DFT results

Formula & Space group & Case & experimental value & Method & Result \\
\hline
Pa$_2$BaO$_6$ & I4/mmm, tetragonal & - & - & HSE06 & calculated E$_g$ (direct) 3.43 eV \\
cubic Laves phase Fe$_2$Hf & - & - & - & r2SCAN & D$_{calc}$ 11.09 g/cm³; atomisation energy per atom 5.49 eV/atom; DOS at E$_F$ 0.469 per eV per atom \\
Mo$_2$NbFeSe$_8$ & Pmm2, orthorhombic & - & - & PBEsol+DMFT at 600 K with a fixed double counting, paramagnetic & paramagnetic DMFT band gap 0.0 eV; m*/m$_{band}$ (DMFT) 1.5; DMFT electronic specific heat coefficient per formula unit 8.6 mJ/(mol K²); largest instantaneous local magnetic moment along one axis from DMFT 1.82 Bohr magnetons; DMFT long-time local moment along one axis in the paramagnetic state, maximum over sites 0.5 Bohr magnetons \\
La$_2$CsI$_5$ & I4/mcm, tetragonal & compare: mixture & - & LDA & band gap calculated within the local density approximation 0.09 eV \\
iron(III) molybdate & R32, rhombohedral & - & Fe2Mo3O12 (P21/c): ordered moment = 4.34 μB (for Fe, neutron diffraction) & r2SCAN+U & highest magnetic moment on any atom 4.02 Bohr magnetons; magnetisation μ$_{0M}$ 0.00 T; min(E$_{non}$-FM) − E$_{FM}$ -10 meV per magnetic atom \\
InMgKSb$_2$ & P3m1, trigonal & - & - & r2SCAN+rVV10 & formation enthalpy -0.53 eV/atom \\
SnAgLa$_3$S$_7$ & P6$_3$, hexagonal & - & - & r2SCANh & formation enthalpy -1.80 eV/atom \\
RuLa$_2$LiO$_6$ & P4$_2$/n, tetragonal & - & - & r2SCAN & largest altermagnetic band splitting 0.09 eV; average AM spin splitting 0.013 eV; energy gain of the most stable altermagnetic configuration over the lowest non-altermagnetic one 0.7 meV per magnetic atom \\
WGdB$_3$ & P2$_1$/m, monoclinic & - & - & PBE & modulus of rigidity (G) 154.1 GPa; Young's modulus 370 GPa \\
PtCo & P6$_3$/mmc, hexagonal & - & PtCo (CuAu type, P4/mmm): saturation moment per atom = 1 μB (0 K, ordered state) & r2SCAN & net spin moment 1.16 μB per atom \\
Th2IrCl2 & P-3m1 & compare: mixture & - & BEEF-vdW & E$_f$ (BEEF-vdW) -1.614 eV/atom; BEEF-vdW ensemble standard deviation of the formation energy 0.208 eV/atom; ensemble spread of the energy of decomposition into competing phases 41 meV atom⁻¹; fraction of the ensemble in which it is lower in energy than the mixture of competing phases 71 % \\
In$_4$FeAgO$_8$ & F$\bar{4}$3m, cubic & - & - & r2SCAN+U & D$_{calc}$ 6.65 g/cm³ \\